Simulation summary

We ran TASK on interstitial O near the interface of orthorhombic Hf0.5Zr0.5O2(100) on amorphous Al2O3 (0.6 Å into the orthorhombic Hf0.5Zr0.5O2 from interface 1, bonded to 1 Al + 1 Hf + 1 O + 1 Zr at charge +2, bonded to 1 Al + 1 Hf + 1 Zr at charge -2) (remark: one site in one model; the defect moves or rebonds away from this site; the same calculation in HSE06 missed its lab check) and found that its transition level above valence band of orthorhombic Hf0.5Zr0.5O2 (+2/0) is 0.69 eV and its transition level above valence band of orthorhombic Hf0.5Zr0.5O2 (0/-2) is 1.51 eV.